According to HSE06, a Cr substitutional on Sn in monoclinic Be2Sn2As3P (space group #5) has a transition level above valence band (0/-1) of 0.43 eV, a transition level below conduction band (0/-1) of 0.93 eV, a transition level above valence band (-1/-2) of 1.09 eV and a transition level below conduction band (-1/-2) of 0.27 eV.
At the HSE06 level, a complex of a Si-on-C antisite and a native C interstitial in 4H-carborundum (remark: at or just beyond a band edge in HSE06) shows a transition level above valence band (0/-2) of 3.20 eV and a transition level below conduction band (0/-2) of -0.06 eV.
At the HSE06 level, an In substitutional on Cd in hexagonal cadmium monosulfide (space group #186) (Wyck. 2b, frac. coords. 1/3 2/3 0.17) shows a transition level above valence band (+1/0) of 2.14 eV and a transition level below conduction band (+1/0) of 0.03 eV.
According to HSE06, a Zr substitutional on La in tetragonal La4Si2O7S3 (space group #141) (site multiplicity 16, Wyckoff letter h, frac. coords 0 0.01 0.34) has a transition level above valence band (+2/+1) of 0.01 eV, a transition level below conduction band (+2/+1) of 3.73 eV, a transition level above valence band (+1/0) of 2.74 eV, a transition level below conduction band (+1/0) of 1.01 eV, a transition level above valence band (0/-1) of 3.06 eV and a transition level below conduction band (0/-1) of 0.68 eV.